Calculated properties

PBEsol predicts that YBiIn₂O₆ [P-3m1, No. 164] has a lowest ω_opt(Γ) (< 0 if imaginary) of 26.33 cm^-1.
PBEsol gives Zn₅S₂Se₂Te [I-4m2, No. 119] (+3% strain along the [001] axis, no transverse cell relaxation) an energy difference ΔE with respect to the unstrained lattice of 4.848 meV atom⁻¹ and a uniaxial stress σ (positive in tension) of 2.564 GPa.
bond-order (force field) predicts that CdZnTe2 [Pmn21] (-1% biaxial strain in the (001) plane) has an energy difference ΔE with respect to the unstrained lattice of 1.540 meV atom⁻¹ and a mean in-plane normal stress in the tension-positive convention of -0.831 GPa.
PBE predicts that HfZr₂V₂N₅ [R-3m, No. 166] (+4.5% isotropic strain within the (11-20) plane) has a mean density of states in a window of roughly ±0.2 eV centred on E_F of 0.551 states/eV per atom.
GFN1-xTB (tight binding) gives NbW6 [C2/m] a Hill-averaged shear modulus G_H of 143.0 GPa and a polycrystalline Young's modulus (Hill) of 369.5 GPa.
r2SCAN predicts that Sr₂FeCoO₆ [Fm-3m, No. 225] has a mean density of states in a window of roughly ±0.2 eV centred on E_F of 0.421 states/eV per atom, a spin polarization around the Fermi energy of -64.99 % and a maximum local spin moment of 2.989 Bohr magnetons.
WC predicts that Sr₂ScNbO₆ [P4/mmm, No. 123] (remark: doubtful: it includes the strain energy of another functional's geometry) has an E_f of -3.4 eV atom⁻¹.
PET-MAD-S 1.6 (machine-learned potential) gives YSc₂In₃N₆ [P3m1, No. 156] (+2% isotropic strain within the (0001) plane) an energy difference ΔE with respect to the unstrained lattice of 12.40 meV atom⁻¹ and a mean in-plane normal stress in the tension-positive convention of 7.693 GPa.